| Compound | Space group | System | Method | Remark | Static dielectric constant κ |
|---|---|---|---|---|---|
| Mg6TiO8 | Fm-3m, no. 225 | - | DFT (LDA) | - | 12.2 |
| RbK4CuO2S | P4/mmm, no. 123 | - | DFT (r2SCAN) | - | 8.2 |
| YScV2O8 | I-4, no. 82 | +1.5% biaxial strain in the (001) plane | DFT (r2SCAN) | - | 23.7 |
| ScIn3O6 | P-6m2, no. 187 | - | DFT (PBEsol) | - | 21.1 |
| CsSiS3 | P-1, no. 2 | +0.75% uniaxial strain along [100] | DFT (PBEsol) | - | 8.6 |
| Ca2CdWO6 | R3, no. 146 | - | r²SCAN+D3(BJ)-ATM | - | 17.2 |
| CsK2AsO4 | I-42m, no. 121 | at 5 GPa | DFT (PBEsol) | - | 8.7 |
| CdBeZn2S4 | P3m1 | +4.5% shear strain between [1-100] and [0001] | DFT (r2SCAN) | - | 8.7 |
| LiCuInAlTe4 | I-4, no. 82 | +3% uniaxial strain along [110] | DFT (PBEsol) | doubtful | 11.4 |
| BeZnTe2 | P-4m2 | - | DFT (PBEsol) | - | 10.1 |
| hexagonal Be3N2 | - | - | DFT (r2SCAN) | - | 17.7 |
| AgZn2AlSe3S | Cm, no. 8 | - | DFT (r2SCAN) | - | 9.0 |
| Sr2AlO3H | I4mm | -3% biaxial strain in the (110) plane | DFT (PBEsol) | - | 11.3 |
| CsLiTeCl6 | P312, no. 149 | - | DFT (r2SCAN) | - | 8.9 |
| AgAlSnS4 | I-4 | +0.8% biaxial strain in the (001) plane | DFT (PBEsol) | - | 9.6 |
| cubic CdO2 | - | -1.2% biaxial strain in the (110) plane | DFT (r2SCAN) | - | 9.1 |